Relaxed structures from a DFT study of Sb on W's site at the 1/2⟨111⟩ edge dislocation in W (Im-3m)

They can include metastable forms and reference structures, such as a clean host or a free molecule. Learned potentials proposed many of the starting structures, and made any amorphous part.

The defect in the dipole's cell (SbW608), relaxed in PBEsol with the first 428 atoms held:
609
Lattice="39.8148 0 0 0.4843 31.2347 -2.5757 0 0 7.7272" pbc="T T T"
W 0.711 15.689 -1.291
W 3.355 15.82 -1.294
W 6.01 15.929 -1.294
W 14.012 15.882 -1.284
W 8.679 15.984 -1.291
W 11.351 15.967 -1.287
W 27.293 19.743 -1.307
W 29.903 19.706 -1.28
W 32.508 19.807 -1.268
W 24.691 19.888 -1.308
W 22.074 20.048 -1.298
W 35.114 19.969 -1.275
W 37.748 20.111 -1.284
W 0.592 20.234 -1.29
W 19.429 20.182 -1.291
W 3.272 20.339 -1.292
W 16.762 20.297 -1.286
W 5.967 20.417 -1.292
W 11.377 20.444 -1.288
W 14.076 20.389 -1.286
W 8.672 20.455 -1.29
W 28.317 24.322 -1.302
W 25.301 24.433 -1.316
W 34.634 24.493 -1.264
W 22.467 24.559 -1.307
W 37.432 24.606 -1.277
W 0.388 24.712 -1.285
W 19.688 24.675 -1.297
W 3.152 24.807 -1.289
W 16.925 24.777 -1.291
W 5.909 24.88 -1.291
W 8.663 24.918 -1.29
W 11.415 24.911 -1.289
W 14.168 24.861 -1.289
W 28.538 28.661 -1.29
W 31.413 28.692 -1.287
W 25.661 28.755 -1.287
W 34.294 28.822 -1.287
W 22.781 28.905 -1.29
W 19.92 29.047 -1.291
W 37.164 28.962 -1.287
W 40.011 29.091 -1.287
W 3.028 29.21 -1.289
W 17.08 29.177 -1.29
W 5.849 29.31 -1.29
W 14.257 29.289 -1.29
W 8.653 29.368 -1.291
W 11.45 29.361 -1.29
W 31.744 24.36 -1.244
W 5.374 9.097 -0.057
W 7.901 9.272 -0.063
W 26.541 22.045 -0.076
W 0.574 0.068 -0.001
W 17.627 0.074 -0.002
W 3.426 0.197 -0.001
W 14.772 0.211 -0.003
W 6.273 0.311 -0.003
W 11.928 0.324 0
W 9.102 0.365 -0.002
W 34.573 4.195 0
W 37.372 4.295 -0.003
W 0.37 4.408 -0.006
W 3.21 4.536 -0.01
W 6.105 4.687 -0.01
W 12.079 4.715 -0.001
W 9.093 4.819 0
W 37.193 8.722 -0.002
W 39.901 8.827 -0.008
W 2.76 8.949 -0.023
W 10.375 9.293 0.041
W 37.052 13.234 0.002
W 39.701 13.363 0
W 2.523 13.502 -0.004
W 5.157 13.643 -0.005
W 7.801 13.742 -0.004
W 13.098 13.666 0.002
W 10.452 13.753 0
W 31.679 17.526 0.002
W 34.318 17.644 0.003
W 36.952 17.787 0.001
W 18.472 17.949 0.001
W 39.592 17.923 -0.003
W 2.43 18.047 -0.005
W 5.097 18.148 -0.005
W 15.82 18.071 0.002
W 7.779 18.21 -0.003
W 10.468 18.217 0
W 13.151 18.166 0.002
W 29.042 21.943 -0.008
W 23.981 22.227 -0.038
W 34.084 22.199 0.041
W 36.724 22.337 0.015
W 21.334 22.366 -0.014
W 18.644 22.481 -0.005
W 39.41 22.452 0.003
W 2.308 22.552 -0.002
W 5.031 22.632 -0.004
W 15.933 22.578 -0.001
W 7.758 22.681 -0.003
W 10.486 22.687 -0.001
W 13.212 22.651 0
W 27.516 26.477 0.012
W 30.499 26.459 -0.01
W 24.566 26.638 -0.007
W 33.462 26.607 0.008
W 21.699 26.785 -0.009
W 36.336 26.751 0.008
W 18.875 26.91 -0.005
W 39.164 26.873 0.003
W 2.158 26.983 0
W 16.072 27.02 -0.002
W 4.952 27.076 -0.002
W 7.733 27.134 -0.003
W 10.508 27.145 -0.002
W 13.285 27.104 -0.001
W 33.269 30.965 0
W 36.119 31.087 -0.002
W 38.972 31.217 -0.001
W 12.895 9.13 0.063
W 31.534 22.019 0.076
W 7.845 6.914 1.249
W 33.685 1.962 1.288
W 36.509 2.071 1.286
W 39.346 2.193 1.285
W 2.385 2.325 1.284
W 13.895 2.44 1.286
W 5.261 2.468 1.286
W 8.141 2.579 1.282
W 11.014 2.568 1.288
W 36.365 6.465 1.286
W 39.13 6.564 1.281
W 2.091 6.674 1.271
W 4.908 6.789 1.259
W 11.331 6.902 1.325
W 36.219 10.936 1.29
W 38.894 11.047 1.287
W 1.731 11.175 1.279
W 4.355 11.326 1.27
W 6.958 11.479 1.267
W 9.565 11.543 1.288
W 12.173 11.461 1.306
W 33.473 15.345 1.292
W 36.124 15.464 1.291
W 38.766 15.598 1.287
W 1.592 15.734 1.284
W 14.896 15.844 1.292
W 4.239 15.86 1.281
W 12.24 15.945 1.29
W 6.899 15.955 1.283
W 9.57 15.986 1.287
W 28.16 19.714 1.275
W 30.771 19.728 1.302
W 25.556 19.831 1.266
W 33.374 19.86 1.307
W 22.949 19.998 1.275
W 35.988 20.02 1.298
W 20.313 20.139 1.283
W 38.631 20.154 1.289
W 1.483 20.271 1.284
W 17.653 20.261 1.288
W 4.169 20.369 1.283
W 6.868 20.435 1.285
W 12.278 20.431 1.289
W 14.973 20.361 1.29
W 9.574 20.457 1.287
W 29.625 24.324 1.299
W 26.275 24.381 1.25
W 32.724 24.407 1.321
W 23.402 24.52 1.266
W 35.573 24.531 1.308
W 20.612 24.637 1.277
W 38.357 24.643 1.295
W 1.309 24.746 1.289
W 17.845 24.745 1.283
W 4.072 24.835 1.286
W 15.086 24.836 1.286
W 6.828 24.898 1.285
W 9.58 24.921 1.286
W 12.332 24.899 1.287
W 26.622 28.713 1.289
W 29.496 28.659 1.29
W 32.372 28.73 1.287
W 23.739 28.855 1.287
W 35.253 28.87 1.289
W 20.871 29.001 1.285
W 38.115 29.006 1.289
W 1.141 29.131 1.288
W 18.025 29.135 1.285
W 3.97 29.246 1.286
W 6.786 29.336 1.285
W 12.383 29.343 1.285
W 15.196 29.255 1.286
W 9.586 29.374 1.285
W 3.644 8.994 2.544
W 6.228 9.16 2.504
W 8.746 9.3 2.54
W 27.375 21.99 2.507
W 24.843 22.174 2.525
W 1.525 0.112 2.575
W 4.377 0.238 2.574
W 15.724 0.166 2.573
W 7.218 0.338 2.571
W 12.874 0.291 2.574
W 10.042 0.362 2.574
W 35.505 4.226 2.575
W 38.308 4.331 2.572
W 1.313 4.449 2.568
W 4.167 4.583 2.566
W 7.089 4.737 2.574
W 13.058 4.661 2.581
W 10.076 4.81 2.566
W 38.098 8.755 2.572
W 0.982 8.865 2.564
W 11.222 9.255 2.642
W 35.28 13.158 2.579
W 37.936 13.276 2.577
W 0.766 13.408 2.574
W 3.401 13.55 2.571
W 13.976 13.623 2.578
W 6.037 13.683 2.571
W 11.336 13.732 2.577
W 8.685 13.758 2.573
W 32.56 17.559 2.578
W 35.196 17.692 2.578
W 37.831 17.834 2.575
W 0.66 17.966 2.572
W 16.705 18.033 2.577
W 3.317 18.084 2.57
W 14.043 18.138 2.578
W 5.99 18.174 2.571
W 8.675 18.219 2.573
W 11.364 18.205 2.576
W 29.852 21.943 2.608
W 32.369 22.081 2.645
W 34.953 22.248 2.605
W 22.222 22.323 2.556
W 19.544 22.444 2.569
W 37.614 22.377 2.585
W 0.498 22.487 2.577
W 16.838 22.548 2.574
W 3.215 22.581 2.572
W 14.12 22.63 2.576
W 5.939 22.653 2.572
W 8.667 22.688 2.573
W 11.395 22.68 2.575
W 28.518 26.434 2.583
W 31.505 26.505 2.575
W 25.536 26.583 2.568
W 22.649 26.739 2.566
W 34.427 26.659 2.583
W 37.282 26.793 2.581
W 19.814 26.871 2.57
W 40.102 26.911 2.577
W 3.09 27.016 2.574
W 17.005 26.986 2.572
W 5.88 27.1 2.573
W 8.658 27.144 2.573
W 11.433 27.137 2.574
W 14.212 27.08 2.574
W 31.377 30.904 2.578
W 34.218 31.004 2.575
W 37.07 31.13 2.574
W 3.022 6.712 3.841
W 5.87 6.835 3.829
W 5.223 11.382 3.842
W 7.826 11.514 3.846
W 26.424 19.783 3.842
W 23.821 19.945 3.847
W 27.263 24.342 3.824
W 24.346 24.479 3.839
W 21.538 24.598 3.849
W 34.625 1.996 3.863
W 37.454 2.111 3.861
W 0.48 2.236 3.86
W 3.342 2.372 3.86
W 14.856 2.39 3.862
W 6.223 2.512 3.862
W 11.973 2.532 3.86
W 9.099 2.584 3.859
W 37.286 6.497 3.86
W 0.238 6.599 3.854
W 8.96 6.919 3.85
W 12.319 6.864 3.899
W 37.113 10.971 3.865
W 39.78 11.088 3.86
W 2.609 11.222 3.852
W 13.041 11.413 3.883
W 10.437 11.53 3.874
W 34.358 15.382 3.868
W 37.005 15.508 3.865
W 39.646 15.643 3.862
W 2.473 15.778 3.858
W 15.778 15.802 3.867
W 5.124 15.897 3.857
W 13.127 15.916 3.867
W 7.788 15.974 3.86
W 10.46 15.981 3.864
W 29.031 19.7 3.86
W 31.639 19.763 3.882
W 34.242 19.916 3.879
W 21.195 20.095 3.856
W 36.866 20.067 3.87
W 18.542 20.222 3.863
W 39.518 20.195 3.863
W 2.377 20.306 3.859
W 15.868 20.331 3.865
W 5.068 20.395 3.859
W 7.77 20.447 3.861
W 13.178 20.412 3.865
W 10.476 20.453 3.863
W 30.748 24.329 3.899
W 33.686 24.453 3.89
W 36.505 24.568 3.879
W 18.767 24.71 3.857
W 39.28 24.678 3.868
W 2.231 24.778 3.863
W 16.005 24.808 3.861
W 4.99 24.859 3.861
W 7.746 24.911 3.861
W 10.498 24.919 3.862
W 13.25 24.882 3.862
W 27.58 28.676 3.862
W 30.454 28.664 3.868
W 24.7 28.804 3.863
W 33.333 28.774 3.864
W 36.209 28.917 3.865
W 21.824 28.954 3.861
W 39.063 29.049 3.864
W 18.971 29.092 3.86
W 2.086 29.171 3.863
W 16.137 29.217 3.861
W 4.91 29.28 3.861
W 13.319 29.319 3.861
W 7.72 29.356 3.861
W 10.518 29.371 3.861
W 16.676 0.12 5.149
W 5.325 0.277 5.149
W 13.822 0.253 5.149
W 8.161 0.356 5.148
W 36.438 4.259 5.149
W 39.246 4.369 5.146
W 2.259 4.491 5.142
W 5.133 4.634 5.141
W 11.078 4.768 5.137
W 39.001 8.79 5.146
W 1.873 8.905 5.135
W 4.513 9.043 5.108
W 7.064 9.223 5.073
W 1.645 13.455 5.149
W 4.278 13.598 5.146
W 6.918 13.717 5.147
W 38.711 17.879 5.149
W 1.544 18.008 5.147
W 4.206 18.118 5.146
W 6.884 18.195 5.147
W 28.222 21.951 5.107
W 25.703 22.115 5.086
W 23.107 22.277 5.124
W 20.442 22.406 5.141
W 17.742 22.515 5.148
W 4.122 22.608 5.147
W 6.848 22.669 5.148
W 29.501 26.424 5.149
W 23.604 26.691 5.143
W 20.755 26.829 5.144
W 17.939 26.949 5.147
W 6.806 27.119 5.148
W 9.583 27.148 5.149
W 15.141 27.052 5.149
W 39.438 0.025 5.15
W 2.475 0.155 5.151
W 10.984 0.347 5.151
W 14.028 4.606 5.156
W 8.095 4.783 5.159
W 36.287 8.69 5.151
W 12.057 9.2 5.225
W 9.556 9.3 5.156
W 36.167 13.195 5.154
W 38.819 13.319 5.152
W 12.218 13.703 5.154
W 9.568 13.762 5.15
W 33.439 17.599 5.154
W 36.074 17.739 5.153
W 17.589 17.992 5.153
W 14.932 18.106 5.154
W 9.572 18.221 5.15
W 12.259 18.189 5.153
W 30.696 21.97 5.212
W 33.223 22.145 5.207
W 35.836 22.293 5.172
W 38.511 22.415 5.157
W 1.403 22.52 5.151
W 15.027 22.606 5.151
W 9.577 22.69 5.15
W 12.304 22.668 5.151
W 26.515 26.529 5.15
W 32.489 26.555 5.159
W 35.384 26.706 5.16
W 38.225 26.834 5.155
W 1.223 26.947 5.152
W 4.022 27.047 5.15
W 12.358 27.123 5.15
W 32.322 30.931 5.152
W 35.168 31.045 5.15
W 38.021 31.173 5.15
W 35.567 2.032 6.438
W 38.399 2.151 6.436
W 1.431 2.28 6.436
W 4.301 2.42 6.437
W 12.933 2.49 6.436
W 7.182 2.55 6.436
W 10.057 2.582 6.439
W 35.444 6.435 6.438
W 38.208 6.53 6.435
W 1.163 6.636 6.426
W 3.961 6.749 6.413
W 6.849 6.882 6.393
W 35.324 10.903 6.442
W 38.005 11.008 6.439
W 0.849 11.131 6.433
W 3.483 11.273 6.424
W 6.089 11.435 6.417
W 8.694 11.537 6.429
W 35.241 15.422 6.443
W 37.886 15.553 6.44
W 13.293 6.811 6.466
W 10.273 6.922 6.451
W 11.304 11.501 6.455
W 19.297 15.623 -1.288
W 16.658 15.759 -1.285
W 26.24 4.112 -0.001
W 29.015 4.092 0
W 31.79 4.122 0.001
W 23.45 4.18 -0.003
W 20.661 4.297 0.003
W 17.837 4.413 0.004
W 14.991 4.553 0.006
W 23.546 8.639 -0.045
W 26.298 8.574 0.001
W 29.028 8.553 -0.003
W 31.749 8.574 0.005
W 34.477 8.634 0.001
W 20.85 8.729 -0.012
W 18.151 8.839 0.007
W 15.488 8.968 0.024
W 29.026 13.024 -0.001
W 31.714 13.048 0.002
W 23.66 13.149 -0.01
W 26.34 13.061 -0.005
W 34.391 13.125 0.003
W 21.01 13.25 -0.004
W 18.363 13.386 -0.002
W 15.731 13.528 0.002
W 26.38 17.542 -0.005
W 29.03 17.484 -0.001
W 23.743 17.67 -0.005
W 21.111 17.814 -0.002
W 27.612 30.894 -0.002
W 30.435 30.886 0.002
W 24.773 30.989 0.001
W 21.918 31.122 0.002
W 25.277 1.921 1.288
W 28.078 1.87 1.287
W 30.877 1.885 1.287
W 22.456 2.022 1.29
W 19.62 2.151 1.291
W 16.769 2.29 1.288
W 25.368 6.311 1.263
W 28.108 6.319 1.287
W 30.854 6.331 1.29
W 22.586 6.429 1.287
W 33.608 6.382 1.289
W 19.818 6.528 1.287
W 17.056 6.647 1.301
W 14.246 6.764 1.31
W 28.127 10.793 1.284
W 30.829 10.796 1.29
W 33.53 10.848 1.29
W 22.722 10.923 1.279
W 25.434 10.879 1.259
W 20.045 11.029 1.282
W 17.398 11.148 1.293
W 14.773 11.301 1.301
W 25.47 15.331 1.281
W 28.136 15.263 1.283
W 30.809 15.27 1.288
W 22.817 15.446 1.282
W 20.176 15.578 1.287
W 17.538 15.714 1.29
W 18.58 0.027 2.574
W 24.384 4.15 2.576
W 27.171 4.095 2.578
W 29.94 4.096 2.577
W 32.717 4.142 2.577
W 21.584 4.25 2.575
W 18.779 4.372 2.579
W 15.945 4.505 2.582
Sb 24.479 8.609 2.575
W 27.262 8.562 2.581
W 29.936 8.555 2.58
W 32.664 8.59 2.577
W 21.699 8.699 2.569
W 35.381 8.661 2.577
W 19.044 8.8 2.577
W 16.367 8.921 2.593
W 13.753 9.071 2.624
W 27.237 13.047 2.574
W 29.923 13.025 2.576
W 24.553 13.119 2.57
W 32.608 13.069 2.578
W 21.885 13.223 2.569
W 19.241 13.341 2.573
W 16.607 13.48 2.576
W 27.262 17.513 2.571
W 29.912 17.485 2.576
W 24.62 17.622 2.571
W 21.988 17.766 2.573
W 19.353 17.905 2.576
W 25.72 30.949 2.575
W 28.554 30.88 2.576
W 22.87 31.075 2.578
W 20.013 31.213 2.575
W 26.213 1.895 3.864
W 29.013 1.867 3.863
W 31.811 1.906 3.864
W 23.398 1.986 3.865
W 20.57 2.108 3.867
W 17.723 2.242 3.865
W 26.271 6.334 3.867
W 29.027 6.315 3.869
W 31.771 6.346 3.864
W 23.49 6.36 3.891
W 34.527 6.406 3.864
W 20.741 6.496 3.868
W 17.981 6.606 3.872
W 15.19 6.724 3.884
W 26.321 10.818 3.862
W 29.03 10.792 3.868
W 31.73 10.807 3.864
W 23.606 10.931 3.881
W 34.429 10.875 3.867
W 20.935 10.988 3.862
W 18.28 11.105 3.865
W 15.646 11.247 3.875
W 26.358 15.303 3.858
W 29.029 15.258 3.86
W 31.699 15.289 3.866
W 23.7 15.404 3.858
W 21.057 15.531 3.862
W 18.418 15.669 3.865
W 22.658 8.666 5.148
W 28.124 13.024 5.149
W 22.775 13.179 5.146
W 20.122 13.297 5.148
W 28.145 17.491 5.148
W 25.499 17.581 5.146
W 22.865 17.717 5.148
W 26.667 30.917 5.149
W 25.315 4.128 5.156
W 28.085 4.098 5.151
W 30.865 4.106 5.153
W 22.521 4.216 5.155
W 33.644 4.166 5.152
W 19.718 4.331 5.155
W 16.895 4.459 5.158
W 25.408 8.59 5.194
W 28.115 8.555 5.164
W 30.842 8.562 5.154
W 33.567 8.61 5.154
W 19.943 8.764 5.157
W 17.261 8.878 5.16
W 14.613 9.017 5.189
W 30.819 13.035 5.153
W 25.449 13.088 5.151
W 33.5 13.094 5.154
W 17.484 13.432 5.151
W 14.853 13.577 5.154
W 30.797 17.501 5.153
W 20.231 17.862 5.151
W 29.496 30.874 5.152
W 23.823 31.03 5.154
W 20.966 31.168 5.152
W 27.149 1.875 6.437
W 29.944 1.873 6.439
W 32.748 1.931 6.44
W 24.338 1.953 6.44
W 21.51 2.06 6.444
W 18.674 2.196 6.442
W 15.812 2.338 6.439
W 27.193 6.323 6.439
W 29.938 6.322 6.441
W 24.429 6.372 6.441
W 32.689 6.362 6.441
W 21.66 6.459 6.442
W 18.903 6.568 6.446
W 27.228 10.806 6.437
W 29.928 10.79 6.44
W 32.631 10.826 6.442
W 24.52 10.865 6.435
W 21.825 10.956 6.435
W 19.163 11.064 6.439
W 16.52 11.197 6.447
W 27.249 15.283 6.433
W 29.918 15.26 6.439
W 32.587 15.314 6.443
W 24.585 15.362 6.433
W 21.935 15.491 6.436
W 16.126 6.685 6.456
W 13.905 11.357 6.457
